Calculated properties

[DD-PBE0 on HSE06 geometries] monoclinic hafnium oxide, C(O)–Ti(Hf) center, q = -1, S = 1/2, 4-fold coordinated O site with a mean Hf–O distance of 2.20 Å, approximate C1 symmetry (remark: this charge is never the stable one): summed spin population Σρ(C) = 0.70 electrons, summed spin population Σρ(Hf) = 0.12 electrons, summed spin population Σρ(O) = 0.21 electrons, summed spin population Σρ(Ti) = -0.03 electrons
[rev-vdW-DF2] bare WC(0001), ending in W, ordered monolayer of the carboxylic acid C9H18O2 (R-COOH → RCOO* + ½ H2, R = octyl), molecules packed at 4.55 per nm², 1 to a cell (remark: not checked against measurements): work function of the unfunctionalized surface = 5.12 eV
[HSE06 on r2SCAN+rVV10 geometries] polar orthorhombic ZrO2 (space group 29) with cation-site Ca at 6.25% and compensating O vacancies on 3.12% of the O sublattice, (001) film, in-plane biaxial strain +2%, a single quasi-random Zr30Ca2O62 configuration (remark: not checked against measurements; the polar phase is strongly distorted): calculated E_gap (counting any defect levels) = 5.27 eV
[DFT (r2SCAN)] zinc-blende Si0.5Ge0.5, B(Ge)–Va(Ge) center, chemically ordered alloy, total spin moment of 0 μ_B in the -1 charge state and 1 μ_B in the -2 charge state, with the -1 state in a metastable geometry (remark: the same atoms are lower as another defect; the spin is unsure; the pair isn't bound at some charges; such energies were too low in their lab check): vertical emission energy for radiative capture of an electron by the defect in charge state -1 = 0.21 eV, optical ionization energy (vertical) for electron detrapping from charge -2 = 0.45 eV, classical (Franck-Condon) emission energy for radiative hole capture at charge -2 = 0.32 eV, vertical absorption energy for exciting a valence band electron to the defect at charge -1 = 0.57 eV
[DD-r2SCAN] InGaZnO4 [P2/m], Hf on In's site next to a vacancy of Ga, with its cations ordered, on the In site with 6 O neighbours at a mean 2.19 Å, net spin 1 μB at charge +1 and 2 μB at charge 0, in a metastable form at charge +1 (remark: may be a broken-symmetry spin state; one charge is never the lowest (negative U)): (+1/0) charge transition level above the VBM = 1.03 eV, (+1/0) charge transition level below the CBM = 3.06 eV
[harmonic transition-state theory on optB88-vdW//rev-vdW-DF2] SiH3N(CH3)2* dissociation into SiH2N(CH3)2* and H* on the Si-terminated (112) surface of tetragonal WSi2 with 14.5 preadsorbed F atoms per nm², surface cell area 1.24 nm² (remark: the same calculation in rev-vdW-DF2 missed its lab check on clean surfaces' barriers; the surface itself rearranges; the layer rearranges into a higher form than its reference, and a lower one may exist; the layer has a lower arrangement that the search missed; may include a further rebuilding of the surface; may be too fast, as any rise to the separated fragments isn't counted): base-10 logarithm of the forward reaction rate constant in s⁻¹ at 200 °C = 1.6, base-10 logarithm of the forward reaction rate constant in s⁻¹ at 300 °C = 3.6, base-10 logarithm of the forward reaction rate constant in s⁻¹ at 400 °C = 5.0
[transition-state theory on rev-vdW-DF2//r2SCAN+rVV10] α-cristobalite SiO2(101) surface with 4.9 single silanol groups/nm², reaction O-SiH3* + H2Se → O-SiH2(SeH)* + H2 (co-reactant's ligand exchange; following O-H* + SiH3(NiPr2) → O-SiH3* + HNiPr2; the grafted Si is bonded to one O of the surface), 1.63 nm² supercell (remark: r2SCAN+rVV10 missed its lab check on barriers): base-10 logarithm of the forward reaction rate (s⁻¹ per vacant site) for the gaseous reactant at 1 Torr and 100 °C = -15.9, base-10 logarithm of the forward reaction rate (s⁻¹ per vacant site) for the gaseous reactant at 1 Torr and 200 °C = -12.3, base-10 logarithm of the forward reaction rate (s⁻¹ per vacant site) for the gaseous reactant at 1 Torr and 300 °C = -9.9, base-10 logarithm of the forward reaction rate (s⁻¹ per vacant site) for the gaseous reactant at 1 Torr and 400 °C = -8.2, log10(k/s⁻¹) from the adsorbed state at 100 °C = -10.6, log10(k/s⁻¹) from the adsorbed state at 200 °C = -6.2
[hybrid DFT (HSE06)] 4H-silicon carbide [P6_3mc], S(Si) defect, 4H polytype, charge -1, spin 1/2, on the quasi-cubic site of Si, about Cs symmetry, nucleus: Si with 4 C at 1.88 to 1.89 Å, 3.47 Å from the atom with the most spin, mean of 2 alike (remark: rough, as it's sensitive to the k-mesh; the isotropic part lacks core polarization): weakest principal silicon-29 hyperfine coupling = -11.3 MHz, middle principal silicon-29 HFC value by magnitude = -11.4 MHz, largest-magnitude principal value of the ²⁹Si hyperfine tensor = -12.0 MHz
[DFT (r2SCAN)] In-Ga-Zn oxide (amorphous, 1:1:4 metal atomic ratio), O atom (bonded to 1 Ga and 2 Zn; 2.86 Å from the defect) at an O vacancy holding two H (charge 0; as two H on metals; the missing O was bonded to 1 In, 1 Ga and 2 Zn; nearest metals Ga at 1.8 Å, Zn at 2.1 Å, In at 2.4 Å, Zn at 2.6 Å and Ga at 3.3 Å) (remark: such values missed their lab check; a learned potential made the glass): NQCC C_Q for ¹⁷O = 5.69 MHz, quadrupolar asymmetry parameter ηQ = 0.81
[rev-vdW-DF2] Ni(NO)* → Ni* + NO* step on aluminum-terminated Ni2Al3(10-11) (remark: this method puts whole depositions too far uphill; a ligand is bound by another atom than usual): reaction energy E_rxn, non-interacting separate adsorbates = -1.05 eV
[PBEsol on r2SCAN geometries] ML WSe2, one impact of a neutral 25 eV Ar atom, normal incidence, impact parameter 1.12 Å to a topmost Se and 1.16 Å to W at 1.7 Å below the top, T = 0 K, at maximum force on the projectile (remark: not checked against measurements; one trajectory, not a mean): P.E. w.r.t. the resting slab and a non-interacting projectile = 11.43 eV
[r2SCAN+rVV10] Si(110) (rest of the surface covered with H), reaction Si(SiH3)4(g) → Si(SiH3)3* + SiH3* (dissociative adsorption) at two bonded surface atoms (bare Si and bare Si), 1.25 nm² supercell (remark: this method missed its lab check on barriers): Ea (from the adsorbed state) = 0.58 eV, ΔE‡ relative to separated reactants = -0.11 eV, reverse barrier height = 2.23 eV, overall ΔE‡ (greatest rise from any state to any that follows it) = 0.58 eV
[PBEsol on r2SCAN geometries] Ta2C [P-3m1], dissolved Rh, rich limits set by the pure elements or spontaneous vacancies, ignoring other compounds (remark: the same calculation in r2SCAN missed its lab check): equilibrium activation energy Q for diffusion via Ta vacancies in the Ta-rich limit, measured from its lowest-energy site = 8.36 eV, activation energy for Ta-vacancy-mediated diffusion at equilibrium under C-rich conditions, referenced to the most stable site = 7.36 eV
[ωB97M-V/C-PCM//B3LYP-D4] silicon cluster Si(SiH3)F2-H: Si-H cleavage by acid hydrolysis with aqueous H3O⁺, explicit solvation by 3 further H2O, 1 mol dm⁻³ etchant, by an associative mechanism (remark: this method missed its lab check; probably too high, as the hydronium must stay beside the bond): maximum Gibbs energy rise from the reactants or any minimum to a later transition state at 25 °C = 115.7 kJ mol⁻¹, log10 of the reaction rate per bond in 1/s from the Eyring equation at 25 °C with 1 M etchant = -7.5
[RPBE//rev-vdW-DF2] H2O2* → OOH* + H* on EtCp-precovered Mo(110) (2.3 EtCp/nm²), surface cell area 1.75 nm² (remark: any barrier to entering the layer is left out; only an estimate, as no saddle converged): transition-state energy relative to the gas-phase reactant = 0.40 eV
[LAK on r2SCAN geometries] 4H-SiC (space group P6₃mc) with 1.56% of the Si atoms replaced by V (7.6×10²⁰ cm⁻³), neutral dopants periodically arranged on quasi-cubic sites (4 C neighbors, Cs symmetry), undoped lattice constants from r2SCAN, SOC omitted (remark: not checked against measurements; another form is close in energy, and other methods may prefer it): V d-band center (majority spin, in the conduction band) relative to the valence band maximum = 3.08 eV, onset of the majority-spin V d-derived states in the conduction band above the VBM = 2.75 eV, upper band edge of the majority-channel V d states in the conduction band relative to the VBM = 3.92 eV, occupancy of the V d level in the conduction band, majority spin = 0.0 %, share on V of the majority-spin V d level in the conduction band = 55 %
[r2SCAN with half a core hole] non-crystalline Ga-Zn oxide of metal composition Ga:Zn = 1:2, O atom (neighbours Ga at 1.87 Å (which has 4 O), Zn at 1.96 Å (4 O), Zn at 2.03 Å (4 O), Zn at 2.12 Å (4 O); 2.69 Å from the defect) at an O vacancy (charge +2; the missing O was bonded to 1 Ga and 2 Zn; nearest metals Zn at 2.3 Å, Zn at 2.6 Å, Ga at 2.9 Å, Zn at 3.1 Å and Zn at 3.1 Å), spectrum broadened by 1 eV, photon energies calibrated using the experimental ZnO peak (remark: not checked against measurements; a learned potential made the glass): O K-edge peak absorption cross section (single peak) = 1.52 Mb
[RPBE-D3(0) on r2SCAN+rVV10 geometries] one Cl atom on free-standing graphene with a divacancy whose 4 rim atoms are replaced by N, where it lands: total magnetic moment μ_tot (spin contribution) = 1 Bohr magnetons
[PBEsol ΔSCF on r2SCAN+rVV10 geometries] bare Pt(111), Cl atom (in Cl3Si; bonded to Si; one of 2 alike) of reacted SiHCl3 (split into Cl3Si (on Pt) and H (on Pt)), coverage 0.94 per nm² (remark: its lab check passed, but had no case like this; other products may be lower): BE(Cl 2p3/2) relative to the Fermi edge with single-line experimental calibration = 198.77 eV
[a mean-field microkinetic model on RPBE//rev-vdW-DF2 (worse than guessing on published processes)] thermal ALD process for MoSi2 with MoO2Cl2 as the first precursor and SiH3Cl as the second reactant on Si-terminated tetragonal MoSi2(112), doses: 10 Pa for 2 s then 100 Pa for 10 s, with 5 s purges (remark: this model missed its lab check; some by-products' volatility is assumed; saturation is unsure, as dense layers rebuild the surface; no growth of MoSi2, with solid SiO2 favoured; that may be false, as this functional puts deposition too far uphill): net growth per cycle (GPC) of Mo at 200 °C = 0.00 atoms/nm², net growth per cycle (GPC) of Si at 200 °C = 0.00 atoms/nm², net growth per cycle (GPC) of Mo at 300 °C = 0.00 atoms/nm², net growth per cycle (GPC) of Si at 300 °C = 0.087 atoms/nm²
[DD-r2SCAN] w-aluminum nitride, C(N)–Y(Al) center, charge-state-specific ground-state geometry (remark: the pair may not be bound; not checked against measurements): (0/-1) charge transition level above the VBM = 3.08 eV, d(ET − EV)/dp, 0/-1 level = 5 meV/GPa, pressure dependence of the (0/-1) level depth below EC, d(EC − ET)/dP = 39 meV/GPa
[DFT (PBEsol)] perovskite CaTiO3 with 1 Sc for Ti and 1 Ta for Ti in 8 formula units, lowest arrangement found, stress-free, space group P1, pseudocubic axes a ≤ b ≤ c (remark: not checked against measurements; functionals disagree on how polar it is; includes local shifts around the defects): mean Ti polar displacement along the a axis = 0.024 Å, average b-axis polar displacement of titanium atoms = 0.038 Å
[r2SCAN+rVV10] Ir(111) with no preadsorbed species, band of the Si-H stretch of SiH bonded to three Ir (one mode per cell) at the reacting site after the step SiH2Cl* → SiH2* + Cl* (earlier: SiH2Cl2 dissociates at its bond to Cl), cell area 1.0 nm² (remark: such values missed their lab check in r2SCAN+rVV10; one H had left the Si atom beforehand, which the equation doesn't show; the product may have lower forms): harmonic normal-mode frequency = 2213 cm⁻¹, anharmonic wavenumber estimated from a Morse potential = 2130 cm⁻¹, ω_harm (D in place of H) = 1595 cm⁻¹
[RPBE//rev-vdW-DF2] the reaction MoF* → Mo* + F* on Si-terminated Mo3Si(110) precovered with 14.8 Si per nm², 1.35 nm² cell (remark: this method puts whole depositions too far uphill; the surface itself rearranges; the layer rearranges into a higher form than its reference, and a lower one may exist; an adsorbed state may be short-lived; the layer has a lower arrangement that the search missed): reaction energy E_rxn, non-interacting separate adsorbates = 0.16 eV
[r2SCAN+rVV10] amorphous CaMgSi2O6 network, one triplet O2 molecule, at one cell's bottleneck, in a ring of 2 Ca, 4 Si and 6 O atoms, centred 1.47 Å from the nearest atom of the undisturbed glass, closest contact O to O 2.34 Å, at the transition state (remark: a learned potential made the glass; bonds of the glass change; the search can miss sites where the gas takes an electron or reacts): q_Bader(molecule) = -0.15 e, molecular spin moment ratio μ_mol/μ_free = 0.93, intramolecular bond distance = 1.242 Å, max. glass-atom displacement = 1.82 Å, strain energy E_strain of the host glass = 1.33 eV
[r2SCAN+rVV10//rev-vdW-DF2] SiCl4 adsorbed on Si-terminated C54-TiSi2(111) precovered with 1.7 C6H6 per nm², 1.82 nm² cell (remark: the same calculation in rev-vdW-DF2 missed its lab check on clean surfaces): adsorption energy (negative values indicate binding) = -0.48 eV
[ωB97X-D3(BJ)] HF oxidative addition at Rh(Me-amd)(CO) forming RhH(Me-amd)F(CO) in the gas phase, Me-amd: N,N'-dimethylacetamidinate: Δ‡S at 298 K and 1 bar (singlet PES, referenced to separated reactants) = -146.2 J/(mol K), ΔZPVE from the separated reactants to the singlet TS = -1.8 kJ mol⁻¹
[ωB97X-D3(BJ)] reactant complex of the gas-phase abstraction Ti(N(CH3)2)3Cp + CH3 → Ti(CH3NCH2)(N(CH3)2)2Cp + CH4, 2S+1 = 2: scissile C–H bond distance = 1.11 Å, C–H Mayer BO (bond cleaved in the reaction) = 0.95, d(C–H) for the bond formed by the reaction = 3.07 Å, C-H Mayer bond order (bond formed by the reaction) = 0.00
[rev-vdW-DF2 on r2SCAN+rVV10 geometries] amorphous Zr2Al2O7, one Ne atom, at one cell's lowest site, centred 2.26 Å from the nearest atom of the undisturbed glass, closest contact Ne to O 2.45 Å (remark: not checked against measurements; a learned potential made the glass): ΔE_sol (free gas → dissolved state, negative if exothermic) = 0.45 eV
[DFT (LDA)] ZrSSe/SnS2 van der Waals bilayer sliding from AbC AbC to AbC BcA stacking, upper ZrSSe layer with S facing SnS2, Se facing vacuum and Zr in between, site order bottom to top, uppercase = anion, coherently strained layers (remark: not checked against measurements): lattice constant a = 3.638 Å, electrostatic potential step change (top − bottom, in vacuum) = 25.3 mV, switchable 2D sheet polarization (half the size of the change in dipole per area normal to the plane) = 0.112 pC/m, ΔE_slide out of AbC AbC stacking = 32.33 meV per unit cell, area-normalised sliding barrier from the AbC AbC stacking = 2.822 meV/Å², ΔE_slide out of AbC BcA stacking = 3.48 meV per unit cell
[RPBE ΔSCF on r2SCAN+rVV10 geometries] bare cubic TaN(100), distorted, O atom (in Cl4MoO; bonded to Mo, and to Ta of the surface) of reacted MoOCl4 (split into Cl4Mo (on N and Ta) and O (on Ta)), coverage 0.65 per nm² (remark: its lab check passed, but had no case like this; the thin slab distorts; the surface is metastable, as it has a lower form; the slab is probably too thin, so it may be 0.4 eV off; other products may be lower): BE(O 1s) relative to the Fermi edge with single-line experimental calibration = 530.24 eV
[DFT (r2SCAN)] Ta-doped β-Ga2O3 (C2/m, 4.17% of Ga sites substituted, 1.6×10²¹ cm⁻³), periodic neutral doping, 6 O neighbour shell, cell fixed at the r2SCAN lattice of the undoped host, local symmetry m (remark: the same calculation in HSE06 missed its lab check): Δm*_opt/m*_opt due to SOC (rigid-band undoped host, same electron count) = 0.0 %